Simulation summary

clean Si(001)-2×1, strained by +3.0% in its plane, reaction PH3(g) → PH2* + H* (dissociative adsorption) at the two atoms of one dimer (bare Si and bare Si), 2.51 nm² cell / r²SCAN+rVV10 (remark: not checked against measurements) / adsorption energy before reaction (negative if bound) -1.29 eV / reaction energy (from the separated reactants to the product) -2.45 eV
hydroxylated α-cristobalite SiO2(101) with 4.9 single silanols per nm², reaction O-Sn(NMe2)3* + NH2 → O-Sn(NMe2)2(NMeCH2)* + NH3 (hydrogen abstraction by a radical; following O-H* + Sn(NMe2)4 → O-Sn(NMe2)3* + HNMe2; the grafted Sn is bonded to one O of the surface), slab model with a 1.63 nm² lateral cell / RPBE//r²SCAN+rVV10 (remark: not checked against measurements) / adsorption energy before reaction (negative if bound) -0.09 eV / reaction energy (from the separated reactants to the separated products) -0.89 eV / reaction energy (from the separated reactants to the adsorbed products, before desorption) -0.82 eV / desorption energy of the gaseous product -0.07 eV
Si0.5Ge0.5(100)-(2×1), with one F on each dimer atom, etch step (*Ge)2SiF2 + HF(g) → (*Ge)SiF3 + *GeH (HF breaking the Si-Ge back bond; once the site has reacted with 1 F2), initial first coordination shell of one Si: F at 1.58, 1.59 Å and Ge at 2.37, 2.37 Å, in-plane cell area 1.22 nm² / HSE06-D3(BJ)//r²SCAN+rVV10 (remark: not checked against measurements; one random arrangement of the alloy) / adsorption energy before reaction (negative if bound) -0.42 eV / reaction energy (from the separated reactants to the product) -0.87 eV